Calculated properties

crystal  symmetry  method  remark  energy of mixing from Rb2HgGeSe4 and Cs2HgGeSe4 in the I-4 structure [meV/atom]
tetragonal CsRbHgGeSe4  I-4, tetragonal  r2SCAN  doubtful: the cell and its end members may not have kept one structure  11.67